Within r2SCAN+rVV10, a Mo atom occupying a Cr lattice site in Pt₉CrTi₂ [P4/mmm, no. 123] (1 in 4) is found to have a density of states within about 0.4 eV of the Fermi level of 0.620 states/eV per atom, a spin polarisation near the Fermi level of 35.70 % and a largest spin moment on one atom of 3.642 μB.

Within r2SCAN+SOC, ZnIr₄La₂Ge₃ [P4̄m2, no. 115] is found to have a density of states within about 0.4 eV of the Fermi level of 0.502 states/eV per atom.

A neutral N vacancy (site 2 of 4) in V₂Ti₃CN₄ [I4mm, no. 107] (50-atom cell) was studied in r2SCAN meta-GGA, where its density of states within about 0.4 eV of the Fermi level equals 0.460 states/eV per atom.

In₄NiCa [Cmcm, no. 63] was studied in DFT-LDA, where its density of states within about 0.4 eV of the Fermi level equals 0.405 states/eV per atom.

Within HSE06 hybrid DFT, Al₂Au₇Mg [Fmmm, no. 69] is found to have a density of states within about 0.4 eV of the Fermi level of 0.249 states/eV per atom.

Within r2SCAN meta-GGA, Ni₂PdGe₄ [R3̄m, no. 166] is found to have a density of states within about 0.4 eV of the Fermi level of 0.331 states/eV per atom.

Within HSE06 hybrid DFT, an Al atom occupying a Ge lattice site in PtZrGe [P6₃mc, no. 186] (1 in 12) is found to have a density of states within about 0.4 eV of the Fermi level of 0.096 states/eV per atom.

SnNb₄Ca₄Ge₃ [Amm2, no. 38] was studied in HSE06 hybrid DFT, where its density of states within about 0.4 eV of the Fermi level equals 0.482 states/eV per atom.